First-principles data

Formula	Space group	Method	Remark	Hole mass (harmonic mean over directions) [m_e]
magnesium tin oxide Mg6SnO8	Fm-3m, cubic	TASK	doubtful	1.465